DFT results

compound & symmetry & system & functional & remark & result & observed \\
\hline
TiNbZn4 & F-43m & - & HSE06 & doubtful: it includes the strain energy of another functional's geometry & formation energy per atom -0.11 eV atom⁻¹ & - \\
Sc3Zr3MnSb2 & P-62m & - & r²SCAN & - & calculated band gap 0.00 eV & - \\
Sc$_4$Pt$_3$Zn & No. 123 & - & MACE-MPA-0 (machine-learned potential) & - & elastic stiffness c44 55.34 GPa; VRH Poisson's ratio 0.329; longitudinal wave speed c$_L$ in a polycrystal 4.208 km s⁻¹; transverse wave speed c$_T$ in a polycrystalline solid 2.124 km s⁻¹; θ$_D$^el 270.4 K & - \\
ordered Mg$_{0.5}$Cd$_{0.5}$TlF$_3$ & No. 123 & at 3 GPa & HSE06+BSE & - & refractive index at λ = 589 nm from the Bethe–Salpeter equation 1.914 & - \\
CdZrN$_2$ & No. 156 & on the lattice of ZnZrN2 & GGA-PBEsol & - & calculated band gap 2.03 eV & - \\
Zn$_3$MgO & No. 221 & - & r²SCAN & - & D$_{calc}$ 5.141 g/cm3; ⟨d$_{NN}$⟩ 2.297 Å; unit-cell parameter a 4.243 Å; mean distance between the zinc site and the 2 closest atoms 2.121 Å & - \\
Sn6Ge7Pb3 & Pm & - & GGA-PBEsol & - & density of electronic states g(E) within roughly 0.4 eV on either side of the Fermi level 0.224 states/eV per atom & - \\
NaAgZnSnS$_4$ & No. 82 & +1% biaxial strain in the (100) plane & r²SCAN & - & calculated E$_g$ (direct) 1.326 eV & - \\
VNi2Te6 & C2/m & - & rVV10 & - & formation energy per atom -0.15 eV atom⁻¹ & - \\
Ba$_4$Co & No. 43 & - & MACE-MPA-0 (machine-learned potential) & - & bulk modulus B 12 GPa & - \\
Ti$_2$MoPt & No. 123 & - & LDA & doubtful & ⟨v$_F$⟩ 3.120 10⁵ m/s & - \\
SrAu$_3$Ni$_2$ & No. 191 & - & SevenNet-0 (machine-learned potential) & - & Hill shear modulus 40.27 GPa; Hill Young's modulus E$_H$ 109.3 GPa; elastic stiffness c11 176.5 GPa; elastic stiffness c12 92.41 GPa; elastic stiffness c13 96.95 GPa; elastic stiffness c33 232.3 GPa & - \\
Nb$_3$Mo$_2$Ru$_5$ & No. 123 & - & optB86b-vdW & - & density of electronic states g(E) within roughly 0.2 eV on either side of the Fermi level 1.130 states/eV per atom & - \\
RbCoCrF6 & P312 & - & GGA-PBEsol & - & formation energy per atom -2.37 eV atom⁻¹ & - \\
FeIr2Al4 & I4/mmm & - & vdW-DF & - & density of electronic states g(E) within roughly 0.2 eV on either side of the Fermi level 0.284 states/eV per atom & - \\
MnTeS$_2$ & No. 166 & +2% biaxial strain in the (0001) plane & CHGNet 0.3.0 (machine-learned potential) & - & total energy per atom referenced to zero strain 2.707 meV atom⁻¹; average in-plane stress (tensile positive) 0.964 GPa & - \\
Sc$_2$SSe$_2$ & No. 160 & - & r²SCAN+D3(BJ) & - & D$_{calc}$ 4.019 g/cm3; ⟨d$_{NN}$⟩ 2.597 Å; unit-cell parameter a 3.815 Å; cell parameter along the c axis 27.53 Å; mean distance between the scandium site and the 6 closest atoms 2.688 Å & - \\
Ag2HfSO6 & Fm-3m & at 2.5 GPa & PET-OMat-S (machine-learned potential) & - & V/N 10.7 Å³ per atom & - \\
Ir$_3$Zn$_4$ & No. 166 & - & r²SCAN & - & elastic stiffness c33 269.5 GPa; elastic stiffness c44 31.54 GPa; VRH Poisson's ratio 0.378; longitudinal wave speed c$_L$ in a polycrystal 4.267 km s⁻¹; transverse wave speed c$_T$ in a polycrystalline solid 1.888 km s⁻¹; θ$_D$^el 258.4 K & - \\
Sc$_3$Hf$_2$TaPt$_6$ & No. 65 & - & optB88-vdW & - & V/N 17.9 Å³ per atom & - \\
Cs$_2$ScAlC$_4$O$_{12}$ & No. 2 & - & DD-r²SCANH & - & calculated E$_g$ (direct) 8.467 eV & - \\
Sr3NiN2O & P4/mmm & - & r²SCAN & doubtful & conduction-band effective mass 2.95 m₀ & - \\
rutile MgF2 & P42/mnm & +3% biaxial strain in the (110) plane, other dimensions held & r²SCAN+D3(BJ)-ATM & - & calculated E$_g$ (direct) 7.639 eV & unstrained MgF2 (P42/mnm): band gap = 12.2 eV \\
MgNi$_5$Al$_2$ & No. 139 & - & GGA-PBEsol & - & formation energy per atom -0.39 eV atom⁻¹ & - \\